1. amorphous In-Zn oxide (In:Zn = 1:3), 54 Zn atoms, defect-free, quenched sample 7: r²SCAN (remark: not checked against measurements; a learned potential made the glass) mean initial-state Zn 1s binding-energy shift (of the 45 bonded to 4 O, relative to the mean of all) -0.01 eV, mean initial-state Zn 1s binding-energy shift (of the 8 bonded to 5 O, relative to the mean of all) -0.06 eV
2. amorphous indium gallium zinc oxide with an atomic ratio of In:Ga:Zn = 3:1:1, 14 Zn atoms, undefected host, quenched structure no. 6: r²SCAN (remark: not checked against measurements; a learned potential made the glass) mean initial-state Zn 1s binding-energy shift (of the 11 bonded to 4 O, relative to the mean of all) -0.09 eV